amorphous phase of InGaZnO$_4$ (270 K/ps quench), O atom (bonded to 1 In, 1 Ga and 1 Zn; to 1 In, 1 Ga and 2 Zn without the defect; 2.86 Å from the defect) at an O vacancy (charge 0; the missing O was bonded to 1 In and 2 Zn; nearest metals Zn at 1.4 Å, In at 1.7 Å, Zn at 1.8 Å, In at 3.2 Å and Zn at 3.5 Å)
functional: r2SCAN
remark: such values missed their lab check; a learned potential made the glass; the structure isn't a minimum in HSE06; the sign means little, as η is near 1
¹⁷O C_Q: -4.96 MHz
EFG asymmetry parameter η: 0.90